{"formula": "trigonal CuAg", "sg": "P-3m1", "xc": "PBEsol+SOC", "remark": "doubtful", "average Fermi velocity [10⁵ m/s]": 11.31}
{"formula": "tetragonal Sn2CuIn", "sg": "P4/mmm", "xc": "HSE06", "remark": "doubtful", "average Fermi velocity [10⁵ m/s]": 11.39}
{"formula": "cubic MgSn", "sg": "Pm-3m", "case": "fixed InSn cell", "xc": "vdW-DF3-opt2", "remark": "doubtful", "average Fermi velocity [10⁵ m/s]": 11.77}
{"formula": "bcc vanadium", "case": "uniaxial strain ∥ [111]: -1.5%", "xc": "LDA", "average Fermi velocity [10⁵ m/s]": 3.963, "unscreened plasma energy averaged over polarisation directions [eV]": 8.296, "unscreened plasma energy in the basal plane [eV]": 8.283, "intraband plasma energy for polarisation parallel to the c axis [eV]": 8.321, "orientationally averaged ρλ figure of merit [10⁻¹⁶ Ω m²]": 3.400, "resistivity–mean free path product in the basal plane [10⁻¹⁶ Ω m²]": 3.393, "measured": "unstrained V (Im-3m): plasma energy 5.2 eV, plasma energy 4.92 eV (from infrared Drude fit, optical)"}
{"formula": "Cu2NiPt", "sg": "P4/mmm", "case": "on the lattice of Cu2NiCo", "xc": "r2SCAN", "average Fermi velocity [10⁵ m/s]": 3.087, "maximum spin magnetic moment on a single atom [μ_B]": 0.000}
{"formula": "MgCdZn2", "sg": "I4/mmm", "xc": "r2SCAN", "remark": "doubtful", "average Fermi velocity [10⁵ m/s]": 12.01}
{"formula": "rhombohedral LaNi2Ge", "sg": "R-3m", "xc": "rSCAN", "average Fermi velocity [10⁵ m/s]": 4.354}
{"formula": "orthorhombic BaMg3", "sg": "Pmmm", "xc": "HSE06", "remark": "doubtful", "average Fermi velocity [10⁵ m/s]": 4.651}
{"formula": "tetragonal BaSrLi", "sg": "I4mm", "xc": "WC", "remark": "doubtful", "average Fermi velocity [10⁵ m/s]": 2.629}
{"formula": "trigonal CV2", "sg": "P-3m1", "case": "uniaxial strain ∥ [11-20]: -2.4%", "xc": "MS-B86bl", "remark": "doubtful", "average Fermi velocity [10⁵ m/s]": 2.307}
{"formula": "Mg3Al", "sg": "Pm-3m", "xc": "PBEsol", "remark": "doubtful", "average Fermi velocity [10⁵ m/s]": 10.13}
{"formula": "SrCa2Si", "sg": "P4/mmm", "xc": "OFR2", "average Fermi velocity [10⁵ m/s]": 3.714}
{"formula": "trigonal PdAg2", "sg": "P-3m1", "xc": "PBEsol", "remark": "doubtful", "average Fermi velocity [10⁵ m/s]": 7.875}
{"formula": "MgZrNi2", "sg": "Amm2", "xc": "revTPSS", "remark": "doubtful", "average Fermi velocity [10⁵ m/s]": 2.961}
{"formula": "tetragonal Mg2PtZn", "sg": "P4/mmm", "xc": "WC", "remark": "doubtful", "average Fermi velocity [10⁵ m/s]": 10.48}
{"formula": "tetragonal Sr2Y", "sg": "I4/mmm", "case": "fixed Sr2Ca cell", "xc": "rSCAN", "average Fermi velocity [10⁵ m/s]": 1.720}
{"formula": "HgCu", "sg": "P-6m2", "xc": "LDA", "remark": "doubtful", "average Fermi velocity [10⁵ m/s]": 12.25}
{"formula": "rhombohedral AlZn3", "sg": "R-3m", "case": "(0001) in-plane biaxial strain of +3%", "xc": "MS2", "remark": "doubtful", "average Fermi velocity [10⁵ m/s]": 14.27}
{"formula": "tetragonal MgWPt2", "sg": "P4/mmm", "xc": "r2SCAN", "remark": "doubtful", "average Fermi velocity [10⁵ m/s]": 5.678}
{"formula": "L12 AgCu3", "sg": "Pm-3m", "case": "on the lattice of PdCu3", "xc": "r2SCAN", "remark": "doubtful", "average Fermi velocity [10⁵ m/s]": 9.387}
{"formula": "orthorhombic ordered MgGe0.5Si0.5", "sg": "Amm2", "xc": "PBEsol", "remark": "doubtful", "average Fermi velocity [10⁵ m/s]": 7.499}
{"formula": "orthorhombic In2CuAu", "sg": "Amm2", "xc": "rev-vdW-DF2", "remark": "doubtful", "average Fermi velocity [10⁵ m/s]": 10.02}
{"formula": "orthorhombic AgSn", "sg": "Cmcm", "xc": "r2SCAN", "remark": "doubtful", "average Fermi velocity [10⁵ m/s]": 10.25}
{"formula": "MnCo2Al", "sg": "Fm-3m", "xc": "AM05", "average Fermi velocity [10⁵ m/s]": 1.492, "spin polarisation near the Fermi level [%]": 76.31, "maximum spin magnetic moment on a single atom [μ_B]": 2.607}